Computed values

An interstitial N atom (N_i) in 3C-silicon carbide in F-43m (3C polytype, charge 0, C2v symmetry) was studied in HSE06 at r²SCAN's lattice, where its bond length N-C (at the defect) equals 1.383 Å.